{"compound": "α-cristobalite SiO2(101) with single silanols (one OH per surface Si) at 4.9 per nm²", "system": "reaction O-WF5* + H2 → O-WHF4* + HF (co-reactant's ligand exchange; following O-H* + WF6 → O-WF5* + HF; the grafted W is bonded to one O of the surface), slab model with a 1.63 nm² lateral cell", "method": "transition-state theory on HSE06-D3(BJ)//r2SCAN+rVV10", "remark": "r2SCAN+rVV10 missed its lab check on barriers", "log10 of the rate of crossing the barrier in s⁻¹ (from the gas at 1 Torr, per free site, 100 °C)": -19.5, "log10 of the rate of crossing the barrier in s⁻¹ (from the gas at 1 Torr, per free site, 200 °C)": -14.6, "log10 of the rate of crossing the barrier in s⁻¹ (from the gas at 1 Torr, per free site, 300 °C)": -11.5, "log10 of the rate of crossing the barrier in s⁻¹ (from the gas at 1 Torr, per free site, 400 °C)": -9.3}
{"compound": "Ge(100)-(2×1) fully covered by OH–Ge–Ge–H dimers, all oriented the same way within the row", "system": "etch step (*Ge)2(*GeH)Ge(OH) + HF(g) → (*Ge)2(*GeH)GeF + H2O(g) (HF replacing OH), Ge site (starting bonds O 1.80, Ge 2.44, Ge 2.45, Ge 2.52 Å) whose 1.80 Å bond is broken, cell area 1.28 nm²", "method": "transition-state theory on r2SCAN+rVV10", "remark": "this method missed its lab check on barriers", "log10 of the rate of crossing the barrier in s⁻¹ (from the gas at 1 Torr, per free site, 250 °C)": 4.1, "log10 of the rate of crossing the barrier in s⁻¹ (from the gas at 1 Torr, per free site, 600 °C)": 3.2, "log10 of the rate constant of crossing the barrier in s⁻¹ (from the adsorbed state, 25 °C)": 2.9, "log10 of the rate constant of crossing the barrier in s⁻¹ (from the adsorbed state, 250 °C)": 6.8, "log10 of the rate constant of crossing the barrier in s⁻¹ (from the adsorbed state, 600 °C)": 8.9}